Formula  Case  Method  Remark  Distance from the attacked Al to the leaving O [Å]  Distance from the attacked Al to the molecule's attacking H [Å]  Distance from the molecule's attacking H to the transferred H [Å]  Distance from the leaving O to the transferred H [Å]
amorphous Zr2Al2O7  reaction Al-O + H2 → Al-H + H-O of one molecule with one Al-O bond, at one 2.08 Å bond picked as typical, with the attacked Al bonded to 5 O, and the leaving O to 2 Al and 2 Zr at angles of 91°, 94° and 109° to the bond, in the product  r2SCAN+rVV10  a learned potential made the glass; other bonds change too  3.19  1.79  3.12  0.97